Simulation summary

According to DFT-PBE, a neutral Li-on-Na antisite in NaLiNb2O6 (R3) (40-atom cell) has an average outward displacement of the defect's nearest neighbors of -0.080 angstrom and a maximum atomic displacement in the host lattice of 0.125 angstrom.

According to DFT (LDA), the Bi_{Pt} defect (next to 1 S, 3 Se and 2 Te) in Pt₅S₅Se₃Te₂ (No. 8) (20% Bi substitution) has a DOS within ~0.4 eV of EF of 0.294 states/eV per atom.